## InGaZnO4 (space group P2/m), vacancy of Ga, with its cations ordered, net spin 0 μB at charge -1 and 1 μB at charge -2, in a metastable form at charge -1
HSE06 results
remark: one charge is never the lowest (negative U); the same atoms are lower as another defect; a lower electronic state was found; such values missed their lab check
lattice relaxation energy in charge state -1, starting from the relaxed structure of charge state -2: 0.71 eV
S (q = -1, from the q = -2 geometry): 23
effective mode energy in charge state -1, one-dimensional -1/-2 configuration coordinate: 23 meV
lattice relaxation energy in charge state -2, starting from the relaxed structure of charge state -1: 0.74 eV
S (q = -2, from the q = -1 geometry): 21
effective mode energy in charge state -2, one-dimensional -1/-2 configuration coordinate: 27 meV

## aqueous cleavage of the Si-O bond of SiF2-O in the ring SiF2O(SiH2O) (a cluster model of strained SiO2) by water, 3 further explicit waters, in pure water, associative path
DLPNO-CCSD(T)/CBS//B3LYP-D4 plus ωB97M-V/SMD solvation results
remark: this method missed its lab check; in ωB97M-V/SMD it lies below a neighboring minimum, so is no barrier from that side
ΔG of TS2 vs. separated reactants (H transfer, 25 °C): -27.3 kJ/mol
Gibbs free energy of TS3 (Si-O bond cleavage and H transfer) relative to the separated reactants at 25 °C: -37.0 kJ/mol

## amorphous In-Ga-Zn-O (In:Ga:Zn = 5:1:6), O atom (of a hydroxyl; neighbours Zn at 2.06 Å (which has 4 O), Zn at 2.11 Å (4 O), In at 2.25 Å (6 O); H at 1.001 Å; 1.0 Å from the defect) at interstitial H (charge +1; as a hydroxyl; nearest metals Zn at 2.4 Å, Zn at 2.5 Å, In at 2.5 Å, Zn at 2.5 Å and Ga at 2.6 Å)
HSE06 ΔSCF on r²SCAN geometries results
remark: a learned potential made the glass; without the cell's charged background, about 0.2 eV higher per unit of positive charge
O 1s binding energy relative to the average for oxygen in the defect-free film: 1.37 eV

## cubic CdS (space group F-43m), four-layer hexagonal inclusion on (111), both faces together, repeated every 54 Å
HSE06 on r²SCAN geometries results
remark: not checked against measurements
computed bandgap of the fault-free crystal: 2.108 eV

## W (space group Im-3m), N migration by the interstitial mechanism
r²SCAN + harmonic transition-state theory results
remark: this method missed its lab check on diffusivities
common logarithm of the diffusion constant in m² s⁻¹ at 100 °C: -18.3
common logarithm of the diffusion constant in m² s⁻¹ at 400 °C: -13.2
common logarithm of the diffusion constant in m² s⁻¹ at 800 °C: -10.9
activation energy for diffusion from the Arrhenius slope at 400 °C: 0.85 eV
common logarithm of the diffusion frequency factor D₀ in m²/s at 400 °C: -6.9

## the reaction SiI(CH3)3* → SiI(CH3)2* + CH3* on Cu(111)
harmonic transition-state theory on r²SCAN+rVV10//rev-vdW-DF2 results
remark: the same calculation in rev-vdW-DF2 missed its lab check on barriers; an adsorbate has partly split; only an estimate, as no saddle converged
lg(k<sub>rev</sub>/s⁻¹) at 300 °C, site-normalised, unit coverages: 2.2

## amorphous In-Ga-Zn-O (In:Ga:Zn = 1:3:2), O atom (bonded to 2 Ga and 1 Zn; to 3 Ga without the defect; 1.81 Å from the defect) at an O vacancy holding two H (charge +2; as one H on metal and a hydroxyl; the missing O was bonded to 2 Ga and 1 Zn; nearest metals Ga at 1.7 Å, Zn at 1.9 Å, Ga at 2.5 Å, Ga at 3.1 Å and In at 3.5 Å)
r²SCAN results
remark: not checked against measurements; a learned potential made the glass; without the cell's charged background, about 0.2 eV higher per unit of positive charge; with the core hole its sign may differ
initial-state O 1s binding energy relative to the average for oxygen in the defect-free film: 0.04 eV
O 1s binding energy shift in the initial-state approximation, relative to the same atom without the defect: 0.06 eV

## bare (001) surface of C54-TiSi<sub>2</sub>, surface Si atom (bonded to 2 Si and 4 Ti, and to Si of the adsorbate; 0.1 Å below the adsorbate-free surface's top heavy atom) beside intact adsorbed SiF4, coverage 0.64 per nm²
r²SCAN on r²SCAN+rVV10 geometries results
remark: the thin slab distorts; the surface is metastable, as it has a lower form; a bond of the surface opens
ground-state Bader charge of Si: -0.44 e
final-state partial charge on Si from Bader analysis, including the charge of the core hole: -1.35 e

## Σ61 (650)[001] symmetric tilt grain boundary in diamond-cubic Si
r²SCAN results
remark: not checked against measurements; may depend on the cell's size
work of separation relative to the crystal's relaxed free surfaces: 2.79 J/m2

## WC (space group P-6m2), Ni migration by the vacancy mechanism, on C's site, paired with a vacancy of C
r²SCAN results
remark: not checked against measurements
E<sub>b</sub>(solute–vacancy), with E<sub>b</sub> > 0 for attraction: 0.34 eV

## gaseous GaH3(py), name: trihydrido(pyridine)gallium
binary-encounter-Bethe (BEB) theory on Hartree-Fock orbitals with an ωB97M-V threshold results
remark: not checked against measurements
σ<sub>max</sub> (total electron-impact ionization): 15.6 Å²
incident electron energy at maximum ionization cross section: 75 eV

## loss of one H atom from adsorbed CH<sub>3</sub>NH<sub>2</sub> to the Mo(111) surface, leaving CH<sub>2</sub>NH<sub>2</sub>* and H*
r²SCAN+rVV10//rev-vdW-DF2 results
remark: the same calculation in rev-vdW-DF2 missed its lab check
forward barrier E<sub>a</sub>,fwd, referenced to the adsorbed reactant: 0.80 eV
apparent activation energy relative to the gas-phase reactant: -0.58 eV